[DFT (r2SCAN)] cubic ordered Ga0.25Al0.75As in P-43m, cubic, at 600 K: 50% quantile of the κ_L-weighted phonon frequency distribution = 62 cm^-1, 90% quantile of the κ_L-weighted phonon frequency distribution = 124 cm^-1
[DFT (r2SCAN)] hexagonal barium magnesium platinum oxide Ba3MgPt2O9 in P63/mmc, hexagonal, at 600 K: 50% quantile of the κ_L-weighted phonon frequency distribution = 49 cm^-1, 90% quantile of the κ_L-weighted phonon frequency distribution = 133 cm^-1
[DFT (r2SCAN)] rhombohedral K2Zr(BO3)2 in R-3m, rhombohedral, at 600 K: 50% quantile of the κ_L-weighted phonon frequency distribution = 78 cm^-1, 90% quantile of the κ_L-weighted phonon frequency distribution = 265 cm^-1
[r²SCAN+rVV10] orthorhombic Tm(OH)2Cl in Pnma, orthorhombic, at 300 K: 50% quantile of the κ_L-weighted phonon frequency distribution = 59 cm^-1, 90% quantile of the κ_L-weighted phonon frequency distribution = 161 cm^-1
[DFT (r2SCAN)] rhombohedral zinc aluminum sulfide Zn3Al2S6 in R3, rhombohedral, at 300 K: 50% quantile of the κ_L-weighted phonon frequency distribution = 41 cm^-1, 90% quantile of the κ_L-weighted phonon frequency distribution = 84 cm^-1
[r²SCAN+rVV10] Ba3Mg2As4 in C2/m, at 600 K: 50% quantile of the κ_L-weighted phonon frequency distribution = 43 cm^-1, 90% quantile of the κ_L-weighted phonon frequency distribution = 99 cm^-1
[DFT (r2SCAN)] orthorhombic strontium zinc oxide Sr2ZnO3 in Pnma, orthorhombic, at 600 K: 50% quantile of the κ_L-weighted phonon frequency distribution = 58 cm^-1, 90% quantile of the κ_L-weighted phonon frequency distribution = 175 cm^-1
[DFT (r2SCAN)] tetragonal ZnRuTeO6 in P42nm, tetragonal, at 300 K: 50% quantile of the κ_L-weighted phonon frequency distribution = 80 cm^-1, 90% quantile of the κ_L-weighted phonon frequency distribution = 197 cm^-1
[DFT (r2SCAN)] rhombohedral AgVO3 (silver metavanadate) in R-3, rhombohedral, at 300 K: 50% quantile of the κ_L-weighted phonon frequency distribution = 51 cm^-1, 90% quantile of the κ_L-weighted phonon frequency distribution = 285 cm^-1
[DFT (r2SCAN)] β-copper pyrovanadate in C2/c, monoclinic, at 300 K: 50% quantile of the κ_L-weighted phonon frequency distribution = 53 cm^-1, 90% quantile of the κ_L-weighted phonon frequency distribution = 280 cm^-1
[DFT (r2SCAN)] triclinic silver fluoride Ag2F5 in P-1, triclinic, at 300 K: 50% quantile of the κ_L-weighted phonon frequency distribution = 42 cm^-1, 90% quantile of the κ_L-weighted phonon frequency distribution = 443 cm^-1
[DFT (r2SCAN)] orthorhombic ordered Mg0.75Zn0.25O in Cmmm, orthorhombic, at 600 K: 50% quantile of the κ_L-weighted phonon frequency distribution = 102 cm^-1, 90% quantile of the κ_L-weighted phonon frequency distribution = 395 cm^-1
[r²SCAN+rVV10] Ag2CdSiTe3S in Cm, at 300 K: 50% quantile of the κ_L-weighted phonon frequency distribution = 19 cm^-1, 90% quantile of the κ_L-weighted phonon frequency distribution = 74 cm^-1
[DFT (r2SCAN)] orthorhombic calcium aluminum phosphide Ca5Al2P6 in Pbam, orthorhombic, at 600 K: 50% quantile of the κ_L-weighted phonon frequency distribution = 71 cm^-1, 90% quantile of the κ_L-weighted phonon frequency distribution = 184 cm^-1
[r²SCAN+rVV10] triclinic SnBSe3 in P1, triclinic, at 600 K: 50% quantile of the κ_L-weighted phonon frequency distribution = 23 cm^-1, 90% quantile of the κ_L-weighted phonon frequency distribution = 113 cm^-1
[DFT (r2SCAN)] monoclinic gold indium gallium oxide Au2InGaO6 in C2/c, monoclinic, at 300 K: 50% quantile of the κ_L-weighted phonon frequency distribution = 61 cm^-1, 90% quantile of the κ_L-weighted phonon frequency distribution = 185 cm^-1